Calculated properties

At the HSE06 level, a substitutional dysprosium impurity at the cadmium site (Dy_{Cd}) in CdZn₄Se₅ [I4̄m2] (remark: 4f levels left out) shows an ε(0/+1) − E_v of 2.09 eV and an E_c − ε(0/+1) of 0.02 eV.